First-principles data

Crystal & System & Functional & Remark & Result \\
\hline
the reaction Rh(CH2CHCH2)3* → Rh(CH2CHCH2)2(CH2CHCH)* + H* on Rh(111) precovered with 1.9 CH2CHCH2 per nm² & 1.57 nm² cell & harmonic transition-state theory on RPBE//rev-vdW-DF2 & the barrier may be far too high, as the path may not begin at the reactant's lowest pose; may be too fast, as any rise to the separated fragments isn't counted; the reactant is unbound in this method, so this means little & base-10 logarithm of the forward reaction rate constant in s⁻¹ at 200 °C 10.3; base-10 logarithm of the forward reaction rate constant in s⁻¹ at 300 °C 11.0; base-10 logarithm of the forward reaction rate constant in s⁻¹ at 400 °C 11.4 \\
reaction Ir(C2H4)2(acac)* → Ir(C2H4)(acac)* + C2H4* on Ir(111) precovered with 5.6 CO per nm² & 1.61 nm² cell, acac: acetylacetonate & harmonic transition-state theory on r2SCAN+rVV10//rev-vdW-DF2 & the same calculation in rev-vdW-DF2 missed its lab check on clean surfaces' barriers; may be too fast, as any rise to the separated fragments isn't counted & base-10 logarithm of the forward reaction rate constant in s⁻¹ at 200 °C 6.2; base-10 logarithm of the forward reaction rate constant in s⁻¹ at 300 °C 7.5; base-10 logarithm of the forward reaction rate constant in s⁻¹ at 400 °C 8.3; log10 γ (reaction probability per gas-phase collision with the surface, no blocking by the layer, 300 °C) 0.0 \\
reaction HI* → H* + I* on Ru(0001) precovered with 1.3 hfac per nm² & 1.59 nm² cell, hfac: hexafluoroacetylacetonate & harmonic transition-state theory on RPBE//rev-vdW-DF2 & the saddle is mainly another motion than the bond's breaking & base-10 logarithm of the forward reaction rate constant in s⁻¹ at 200 °C 11.8; base-10 logarithm of the forward reaction rate constant in s⁻¹ at 300 °C 12.0; base-10 logarithm of the forward reaction rate constant in s⁻¹ at 400 °C 12.2; 300 °C reverse rate constant per site at unit coverages, log10(k/s⁻¹) -6.2 \\
Mo(C$_6$H$_6$)* → Mo* + C$_6$H$_6$* on Mo(321) with 16.2 preadsorbed O atoms per nm² & in-plane cell area 1.11 nm² & harmonic transition-state theory on RPBE//rev-vdW-DF2 & an adsorbed state may be short-lived; the surface itself rearranges; the layer rearranges into a higher form than its reference, and a lower one may exist; a lower path may have been missed; only an estimate, as no saddle converged & base-10 logarithm of the forward reaction rate constant in s⁻¹ at 200 °C -5.3; base-10 logarithm of the forward reaction rate constant in s⁻¹ at 300 °C -1.9; base-10 logarithm of the forward reaction rate constant in s⁻¹ at 400 °C 0.6 \\
reaction Al(N(CH3)2)3* → Al(N(CH3)2)2* + N(CH3)2* on Al-terminated RuAl(100) precovered with 3.1 N(CH3)2 per nm² & in-plane cell area 1.61 nm² & harmonic transition-state theory on RPBE//rev-vdW-DF2 & the layer rearranges into a higher form than its reference, and a lower one may exist; the search may have missed a lower arrangement of the layer; may be too fast, as any rise to the separated fragments isn't counted; the reactant is unbound in this method, so this means little & base-10 logarithm of the forward reaction rate constant in s⁻¹ at 200 °C 5.1; base-10 logarithm of the forward reaction rate constant in s⁻¹ at 300 °C 6.5; base-10 logarithm of the forward reaction rate constant in s⁻¹ at 400 °C 7.5 \\